Simulation summary

r²SCAN run on beta1-Cu3Al [Fm-3m] finished: V/N = 12.1 A^3/atom
PBE+D3(BJ) run on orthorhombic cadmium monoxide [Pmn2_1], on the lattice of SnO finished: calculated band gap = 0.00 eV [observed: unstrained CdO (rocksalt, Fm-3m): band gap 0.84 eV (300 K, indirect)]
SevenNet-0 (machine-learned potential) run on tetragonal FeMn [P4/mmm] finished: V/N = 10.5 A^3/atom
PW91 run on hexagonal hafnium(III) nitride [P6_3/mmc], +1.2% uniaxial strain along [0001] finished: D(E) averaged from about 0.2 eV below to about 0.2 eV above EF = 0.267 states/eV per atom
PBE run on AlBN2 [P-4m2], -1% biaxial strain in the (100) plane finished: c = 4.100 angstrom, density = 3.389 g/cc, average nearest-neighbor distance = 1.691 angstrom, shortest N–X distance (X in the first shell) = 1.637 angstrom, longest N–X distance (X = first-shell neighbor) = 1.843 angstrom, strain perpendicular to the (100) plane = 0.398 %
PET-OMat-S (machine-learned potential) run on trigonal TiSi4C5 [P3m1] finished: elastic stiffness coefficient c44 = 56.32 GPa
PBEsol run on tetragonal Ti5Co11 [P4mm], -0.8% biaxial strain in the (100) plane finished: D(E) averaged from about 0.4 eV below to about 0.4 eV above EF = 1.163 states/eV per atom, DOS spin polarization near EF = -31.16 %, highest spin magnetic moment among all atomic sites = 1.100 μB, E_strained − E_unstrained = 1.195 meV atom⁻¹, average in-plane stress (tensile positive) = -1.813 GPa
PBE0@PBE run on AlNbO4 [P-4m2], at 20 GPa finished: calculated band gap = 5.11 eV